HSE06 run on YAu2Al4Si in #129, In_Au defect (5-fold site), 1 in 8 finished: ΔE_sub = 2.57 eV
vdW-DF2 run on thortveitite-type scandium disilicate, C_Si defect, 1 in 6 finished: ΔE_sub = 6.57 eV
r²SCAN+rVV10+SOC run on In3GaAs3Sb in #6, Hf_In defect (next to 2 As and 2 Sb), 1 in 12 (remark: doubtful: it includes the strain energy of another functional's geometry) finished: ΔE_sub = 0.51 eV
LDA run on YZr2N3 in #139, C_N defect (next to 1 Y and 5 Zr), 1 in 15 (remark: doubtful: it includes the strain energy of another functional's geometry) finished: ΔE_sub = 2.48 eV
N12 run on Y6NiBr10 in P-1, Te substituting for Br (site 4 of 5), 1 in 20 (remark: doubtful: it includes the strain energy of another functional's geometry) finished: ΔE_sub = 1.54 eV
PBEsol run on Ge in P43212, Pb substituting for Ge (site 1 of 2), 1 in 48 finished: ΔE_sub = 0.85 eV
LDA run on Hf2Pt2S3Se5 in #156, Ta_Hf defect (site 2 of 2), 1 in 8 (remark: doubtful: it includes the strain energy of another functional's geometry) finished: ΔE_sub = 1.80 eV
SevenNet-0 (machine-learned potential) run on MgZn3S4 in #215, Cl_S defect, 1 in 16 finished: ΔE_sub = -0.12 eV